PbSb<sub>2</sub>Te<sub>4</sub> (R-3m, no. 166), two-dimensional structure, 1 layer / HSE06 / calculated VBM–CBM gap 1.17 eV
ordered Sn<sub>0.5</sub>Si<sub>0.5</sub>O<sub>2</sub> (P-42<sub>1</sub>m, no. 113) / HSE03 / calculated VBM–CBM gap 3.68 eV
LiCuO (I4/mmm, no. 139), (110) facet, 18.1 Å film / PBEsol / calculated VBM–CBM gap 1.53 eV
bismuth oxyselenide (I4/mmm, no. 139), (101) facet, 7.4 Å film / PBE / calculated VBM–CBM gap 1.73 eV